Q: What does hybrid DFT (HSE06) give for niobium incorporated on the gallium sublattice in rhombohedral indium gallium zinc oxide (ZnInGaO$_4$) (space group R3m) (ordered host, defect in charge state +2) (remark: its small supercell probably lowers the symmetry)?
A: The separation between the niobium atom and each of its 3 nearest oxygen atoms is 1.88 Å, the harmonic niobium–oxygen stretch constant for the 3 closest oxygen atoms is 18.9 eV/Å², the niobium–oxygen separation for the 4th to 5th closest neighbouring oxygen atoms is 1.97 Å and the Nb–O stretching force constant for the 4th to 5th nearest O atoms is 8.2 eV/Å².

Q: What does RPBE-D3//r2SCAN+rVV10 give for MoO$_2$Cl$_2$ adsorbed on the clean, buckled-dimer Si(100)-p(2×2) surface (coverage 0.85 per nm², reacted: split into MoO2Cl (on Si) and Cl (on Si), 1 Mo-Cl bond opened) (remark: the same calculation in r2SCAN+rVV10 missed its lab check; other products may be lower)?
A: The reactive adsorption energy from the gas (negative if exothermic) is -3.09 eV.